- Fe_Mo in free-standing monolayer 2H-MoS<sub>2</sub>: dielectric-dependent range-separated hybrid r²SCAN (remark: a charge is only barely stable; such values missed their lab check) transition level above valence band (-1/-2) 2.71 eV, transition level below conduction band (-1/-2) 0.04 eV, transition level relative to the vacuum level (-1/-2) -3.95 eV
- gas-phase reaction Al(C2H5)F2 → AlHF2 + C2H4: r²SCAN+rVV10//PBE0-D3(BJ) (remark: the same calculation in ωB97M-V missed its lab check) reaction enthalpy at 298 K 134.7 kJ/mol
- AbA-BcB-AbA-stacked 3-layer WS<sub>2</sub>, sites lettered from the bottom, anions in capitals: HSE06 on r²SCAN+rVV10 geometries (remark: not checked against measurements) computed band gap 1.77 eV
- gas-phase reaction Al(CH2CHCH2)(CH3)2 → Al(CH2CHCH)(CH3) + CH4: transition-state theory on ωB97M-V//PBE0-D3(BJ) with Lindemann falloff (remark: this method missed its lab check on main-group rates) log10 of the rate constant in s⁻¹ (300 °C, in 100 Pa of N2) -6.5
- InGaZnO<sub>4</sub> in a low-density amorphous state at 5.24 g/cm³, Ga atom (neighbours O at 1.80, 1.85, 1.88 and 1.97 Å; nearest metal Zn at 2.94 Å; 4.08 Å from the defect) at an O vacancy (charge +1; the missing O was bonded to 2 In, 1 Ga and 1 Zn; nearest metals Ga at 1.8 Å, Zn at 2.3 Å, In at 2.4 Å, In at 3.1 Å and Ga at 3.7 Å): r2SCAN (remark: not checked against measurements; a learned potential made the glass; this method's Ga and In couplings were 30 to 70% too small in two measured radicals; the isotropic part lacks core polarization; this form is never the stable one in HSE06) isotropic ⁶⁹Ga hyperfine coupling 89.0 MHz, principal ⁶⁹Ga hyperfine value (smallest in size) 84.0 MHz, principal ⁶⁹Ga hyperfine value (middle in size) 85.0 MHz, principal ⁶⁹Ga hyperfine value (largest in size) 98.0 MHz
- gas-phase reaction Zr(NiPr2)(OMe)3 → Zr(OMe)3 + NiPr2: a collision-limit estimate on CCSD(T)//PBE0-D3(BJ) (remark: not checked against measurements) log10 of an upper bound on the high-pressure rate constant in s⁻¹ (200 °C) -19.7, log10 of an upper bound on the high-pressure rate constant in s⁻¹ (300 °C) -12.7, log10 of an upper bound on the high-pressure rate constant in s⁻¹ (400 °C) -7.8
- gas-phase reaction Zn(C2H5)(acac) → Zn(C2H5)(CH3) + CH3C(O)CHCO, acac: acetylacetonate: ωB97M(2)//PBE0-D3(BJ) (remark: not checked against measurements) reaction enthalpy at 298 K 225.4 kJ/mol
- solute N at the coherent Ir(111)/Ru(0001) heterointerface, one solute atom per 0.77 nm², matched at 1:1 surface cells, rotated by 0°, Ru strained by 0.5% and 0.5%: r2SCAN (remark: not checked against measurements; an idealized interface, with no sites tried inside the Ru; the conductor would break within itself first) free-surface segregation energy from an interstitial site in bulk Ir (negative if bound) (solute on the Ir fracture surface) -3.06 eV
- Ga1 N1, Ti<sub>Ga</sub>, charge +1, no free-carrier scattering, 1e20 defects/cm³, 300 K, relaxation-time approximation: PBEsol (partly with r²SCAN force constants) + T-matrix and Boltzmann transport (remark: the same calculation in r2SCAN missed its lab check on dopants that give free carriers; the defect's scattering is probably a little low; from a small supercell, whose images affect the defect strongly) phonon frequency (below which 50% of the heat is carried) 2.6 THz, phonon mean free path (below which 50% of the heat is carried) 530 nm
- wurtzite AlN doped with 33.3% Lu on the cation sites, (0001) film at +1% biaxial strain, one quasi-random Al32Lu16N48 cell: r²SCAN+rVV10 (remark: this method missed its lab check) electromechanical coupling kt² 19.8 %
- D023 ZrAl<sub>3</sub>: RPBE//rev-vdW-DF2 (remark: not checked against measurements) harmonic free energy of formation at 200 °C -0.449 eV/atom, harmonic free energy of formation at 300 °C -0.443 eV/atom, harmonic free energy of formation at 400 °C -0.436 eV/atom
- wz-Al<sub>0.75</sub>Sc<sub>0.25</sub>N:Ca,Hf with 2.08% Ca and 2.08% Hf as percentages of all cation sites, stress-free, one quasi-random Al34Sc12HfCaN48 cell, lowest unconstrained path found for polarization reversal in 48 formula units: PBEsol (remark: not checked against measurements) switching barrier 70.8 meV per formula unit
- HfCl4 adsorbed on Hf/N-terminated HfN(100): RPBE//rev-vdW-DF2 (remark: the same calculation in rev-vdW-DF2 missed its lab check; the program warned about an electronic state) adsorption energy (negative if bound) -2.57 eV, formation energy (against Hf(s), HCl(g) and H2(g)) -8.12 eV
- La3GaBr3 (Pm-3m), r2SCAN structure: PBEsol + Boltzmann transport with a constant mean free path (remark: the same calculation in r2SCAN missed its lab check; without dispersion, so weakly bound layers or chains may lie too far apart) ordinary weak-field Hall coefficient at 295 K (negative if electron-like) -6.96 ×10⁻¹⁰ m³/C
- Ta(NH2)Cp adsorbed on N-terminated ε-TaN(10-11): RPBE//rev-vdW-DF2 (remark: the same calculation in rev-vdW-DF2 missed its lab check) formation energy (against Ta(s), CH4(g), NH3(g) and H2(g)) 4.52 eV
- otherwise Br-covered Si(001)-2×1, reaction SiH3CH3(g) → SiH2CH3* + H* (dissociative adsorption) at the two atoms of one dimer (bare Si and bare Si), 2.36 nm² cell: r²SCAN+rVV10 zero-point correction to the activation barrier (from the adsorbed state) -0.04 eV, zero-point correction to the transition-state energy (relative to the separated reactants) 0.01 eV, zero-point correction to the adsorption energy before reaction 0.04 eV, zero-point correction to the reaction energy (from the separated reactants to the product) 0.06 eV
- Si<sub>2</sub>H<sub>6</sub>/MoSi<sub>2</sub>(110) (tetragonal phase, Mo/Si-terminated): detailed balance with unit sticking on RPBE//rev-vdW-DF2 (remark: the same calculation in rev-vdW-DF2 missed its lab check on binding energies; an adsorbate has partly split) log10 of the desorption rate constant in s⁻¹ (200 °C) 5.2, log10 of the desorption rate constant in s⁻¹ (300 °C) 7.3, log10 of the desorption rate constant in s⁻¹ (400 °C) 8.7
- free-standing (101) slab of tetragonal (P42/nmc) HfO<sub>2</sub> with 3 cation layers, indexed on a 3.6 × 3.6 × 5.2 Å cell, bare: r²SCAN+rVV10 (remark: not checked against measurements; the k-mesh can miss a band edge) electron affinity (from the bulk band edge, mean of both faces) 2.52 eV
- bare (100) face of TiN, MoOCl4 adsorbed on a full inhibitor layer of butanal (bound by butanal → C4H7O* + ½ H2; 5.6 per nm²), 1.78 nm² cell: transition-state theory on optB88-vdW//r²SCAN+rVV10 (remark: not checked against measurements; each molecule is taken to wait as the bound ion; the adsorbed precursor is ionized, so this holds only at about one per cell; with estimated vibrations) Arrhenius activation energy of molecular desorption (400 °C) 1.57 eV, log10 of the rate constant of molecular desorption in s⁻¹ (250 °C) 1.4, log10 of the rate constant of molecular desorption in s⁻¹ (400 °C) 4.8, log10 of the rate constant of molecular desorption in s⁻¹ (550 °C) 7.0
- As1 In1 (No. 216), C substituting for As at the (111) coherent twin boundary, a rotation twin, charge -1: r2SCAN Bader charge of C (on the site nearest the fault plane) -1.36 e, distance from C to its nearest atom (on the site nearest the fault plane) 2.235 Å, Bader charge of C (far from the fault) -1.35 e, distance from C to its nearest atom (far from the fault) 2.236 Å
- reaction CH<sub>3</sub>C(O)CHC(CH<sub>2</sub>)O* + O* → CH<sub>2</sub>C(O)CHC(CH<sub>2</sub>)O* + OH* on the Rh(211) surface: r²SCAN+rVV10//rev-vdW-DF2 (remark: the same calculation in rev-vdW-DF2 missed its lab check; the barrier may be too low, as DFT didn't follow the whole path; the slab's lower magnetic state isn't used) activation barrier from the separately adsorbed reactants 0.95 eV
- reactant complex of the gas-phase reaction Ru(C2H5)Cp(CO) + Si(OH)(NH2)3 → RuH(OSi(NH2)3)(C2H5)Cp(CO), singlet; second reactant: a molecular model of a silanol on nitride; surface modeled: silicon nitride: ωB97X-D3(BJ) H-O distance (bond that the reaction breaks) 0.97 Å, H-O Mayer bond order (bond that the reaction breaks) 0.90, Ru-H distance (bond that the reaction forms) 2.88 Å, Ru-H Mayer bond order (bond that the reaction forms) 0.00, Ru-O distance (bond that the reaction forms) 3.51 Å, Ru-O Mayer bond order (bond that the reaction forms) 0.00
- α-Al2O3 (R-3c), vacancy of Al, charge -2, spin 1/2, about C1 symmetry, nucleus: O with 4 Al at 1.86 to 2.04 Å, 2.5 Å from the atom with the most spin: DD-PBE0 on HSE06 geometries (remark: the sign means little, as η is near 1) quadrupole coupling eQVzz/h of ¹⁷O -1.05 MHz
- the aqueous reaction HBr + Al(OH)2(OAl(OH)2(H2O))(H2O) → AlBr(OH)2(H2O) + Al(OH)3(H2O), undissociated molecules at 1 mol/L in pure water, no explicit solvent: r²SCAN-D4/SMD//B3LYP-D4 (remark: checked against only a few measurements) Gibbs energy of reaction at 25 °C 6.9 kJ/mol